Computed values

| Crystal | Symmetry | Functional | Result |
|---|---|---|---|
| Cs3Ag2HP4O14 | P-1 | r2SCAN meta-GGA | net magnetic moment 0.00 μB per atom |
| Tl2MnSb2S6 | C2/m | r2SCAN+rVV10 | volume 24.5 Å³ per atom |
| Sm5V2O12 | C2/m | r2SCAN+U | electron mass (along b) 0.96 m_e |
| NbIrZn | Cmcm | r2SCAN meta-GGA | permittivity at 633 nm (ε1) 4.5; permittivity at 633 nm (ε2) 23 |
| Ca2Au6Si3 | P-62m | r2SCAN meta-GGA | electrons per atom (filled shells, Au 5d) 9.7; band centre from the Fermi level (filled shells, Au 5d) -5.17 eV; electrons per atom (filled shells, Si 3p) 3.4; band centre from the Fermi level (filled shells, Si 3p) -3.77 eV |
| MoFe4Ni | F-43m | r2SCAN meta-GGA | electrons per atom (filled shells, Mo 4d) 5.3; band centre from the Fermi level (filled shells, Mo 4d) -2.89 eV; electrons per atom (filled shells, Fe 3d) 6.8; band centre from the Fermi level (filled shells, Fe 3d) -2.65 eV; electrons per atom (filled shells, Ni 3d) 8.8; band centre from the Fermi level (filled shells, Ni 3d) -1.85 eV |
| Y4N2Te3 | P21/c | r2SCAN+rVV10 | mean Bader basin volume (Y) 15.8 Å³; mean Bader basin volume (N) 18.4 Å³; mean Bader basin volume (Te) 44.2 Å³ |
| MgNb2O4 | Pbcm | r2SCAN meta-GGA | mean Bader charge (Mg) 1.78 e; mean Bader charge (Nb) 1.79 e; mean Bader charge (O) -1.34 e |